We ran r²SCAN on a dilute Sb impurity in tungsten (W) and found that its solution energy of Sb on the W site is 2.09 eV, its W-site substitutional solution enthalpy of Sb at solute saturation is 2.09 eV, its ΔV per Sb-for-W substitution is 3.2 Å3 and its solute–vacancy binding energy of Sb substituting for W is 1.00 eV.